Computed values

With HISS, we obtain for an interface-adjacent O vacancy for o-Hf₀.₅Zr₀.₅O₂(100) on a-Al₂O₃ (z = 3.4 Å into a-Al₂O₃ (z = 0 at interface 1), bonding neighbors: 3 Al) (remark: one site in one model; shallow levels aren't counted; the defect moves or rebonds away from this site; a lower structure may be missing) a stable charge state with the Fermi level at the VBM of orthorhombic Hf₀.₅Zr₀.₅O₂ of 2 e and a stable charge q for EF at the CBM of orthorhombic Hf₀.₅Zr₀.₅O₂ of 0.00 e. Calculations on interstitial O near the interface of orthorhombic Hf0.5Zr0.5O2(100) on amorphous SiO2 (1.0 Å into the amorphous SiO2 from interface 2, bonded to 1 O at charge +2, bonded to 1 Hf + 1 Si at charge -2) with TASK (remark: one site in one model; shallow levels aren't counted; includes a wider rearrangement of the stack; the defect moves or rebonds away from this site; its depth differs with its charge) yield a stable charge state with the Fermi level at the VBM of orthorhombic Hf₀.₅Zr₀.₅O₂ of 2 e and a stable charge q for EF at the CBM of orthorhombic Hf₀.₅Zr₀.₅O₂ of -2 e.